HSE06+SOC gives p-type transport in Mg₂Te₃O₈ [C2/c] a thermoelectric power at room temperature and a carrier density of 1e+18 cm⁻³ of 650 uV/K, a thermoelectric power at room temperature and a carrier density of 1e+19 cm⁻³ of 453 uV/K, a thermoelectric power at room temperature and a carrier density of 1e+20 cm⁻³ of 260 uV/K and a thermoelectric power at room temperature and a carrier density of 1e+21 cm⁻³ of 83 uV/K.
HSE06+SOC predicts that p-type transport in Sr₂CdUO₆ [P2₁/c] has a thermoelectric power at room temperature and a carrier density of 1e+18 cm⁻³ of 658 uV/K, a thermoelectric power at room temperature and a carrier density of 1e+19 cm⁻³ of 460 uV/K, a thermoelectric power at room temperature and a carrier density of 1e+20 cm⁻³ of 270 uV/K and a thermoelectric power at room temperature and a carrier density of 1e+21 cm⁻³ of 116 uV/K.
r2SCAN+SOC gives p-type transport in Y₂GeTaN₅ [Cmc2₁] (remark: The undoped crystal's own electrons and holes change the coefficient by 10 μV/K or more up to 10¹⁸ per cm³ at 600 K and up to 10¹⁹ at 900 K, and the second set's often at heavier doping and lower temperature too. Those values, of which some even have their sign reversed, hang on the gap, and on giving electrons and holes the same relaxation time. r2SCAN usually makes a gap too narrow. HSE06 gives these bands a gap of 1.14 eV) a thermoelectric power at room temperature and a carrier density of 1e+18 cm⁻³ of 477 uV/K, a thermoelectric power at room temperature and a carrier density of 1e+19 cm⁻³ of 283 uV/K, a thermoelectric power at room temperature and a carrier density of 1e+20 cm⁻³ of 120 uV/K and a thermoelectric power at room temperature and a carrier density of 1e+21 cm⁻³ of 48 uV/K.
HSE06+SOC predicts that electrons as charge carriers in ordered MgTe₀.₂₅Se₀.₅S₀.₂₅ [P4̄m2] has a thermoelectric power at room temperature and a carrier density of 1e+18 cm⁻³ of -303 uV/K, a thermoelectric power at room temperature and a carrier density of 1e+19 cm⁻³ of -128 uV/K and a thermoelectric power at room temperature and a carrier density of 1e+20 cm⁻³ of -34 uV/K.